Simulation summary

compound  symmetry  case  method  net magnetic moment μ [Bohr magnetons per atom]
FeCo₂Ga intermetallic  Fm3̄m  (110)-oriented surface, 6.0 Å thin film  DFT (r2SCAN)  1.5
MgMnSi  P4/nmm  -  DFT (r2SCAN)  0.8